DFT results

compound, symmetry, case, theory, remark, log10 of the diffusion coefficient in m²/s at 100 °C, log10 of the diffusion coefficient in m²/s at 400 °C, log10 of the diffusion coefficient in m²/s at 800 °C, "effective activation energy of diffusivity, −kB d(ln D)/d(1/T), at 400 °C [eV]", log₁₀[D₀/(m² s⁻¹)] at 400 °C
ruthenium dioxide (RuO₂), #136, "migration of the F interstitial, along [001], the fastest diffusion direction", RPBE + harmonic transition-state theory on rescaled r²SCAN geometries and vibrations, "not checked against measurements; run without spin, though r2SCAN would give the crystal moments; one saddle of the network is mostly a move of host atoms, with an assumed prefactor; an unconverged hop may be higher; a lower path may have been missed; most of the impurity would be trapped at vacancies, so a measured diffusivity would be lower", -9.2, -8.4, -8.1, 0.12, -7.5
tantalum disilicide (TaSi₂), #180, "migration of the P interstitial, migration through the Si site with P kicking out its occupant, direction of minimum diffusivity, (001) in-plane", RPBE + harmonic transition-state theory on rescaled r²SCAN geometries and vibrations, "not checked against measurements; one saddle of the network is mostly a move of host atoms, with an assumed prefactor; most of the impurity would be trapped at vacancies, so a measured diffusivity would be lower", -15.8, -11.5, -9.5, 0.71, -6.2
hafnium diboride (HfB₂), #191, "migration of the N interstitial, in the (001) plane, along the fastest axis", RPBE + harmonic transition-state theory on rescaled r²SCAN geometries and vibrations, not checked against measurements; a lower path may have been missed, -22.6, -15.7, -12.5, 1.15, -7.2
TaN, P-6m2, "Br migration by the interstitial mechanism, at rest Br takes a site of N and pushes that atom out, in the slowest direction, within the (001) plane", r²SCAN + harmonic transition-state theory, "not checked against measurements; the small cell strains the interstitial, raising its energy; the small cell strains the saddle, raising its energy; a lower path may have been missed; most of the impurity would be trapped at vacancies, so a measured diffusivity would be lower; reaching this path from the most stable site may cost more", -88.0, -51.8, -35.0, 6.02, -6.7